Crystal  Symmetry  Case  Method  Result
sodium chloride  Immm  S_Cl center, +0.75% biaxial strain in the (110) plane, 1/16 doping  PET-OMat-S (machine-learned potential)  substitution energy 3.4 eV
Mg5ZnGeO8  Immm  -  MACE-MPA-0 (machine-learned potential)  bulk modulus 132 GPa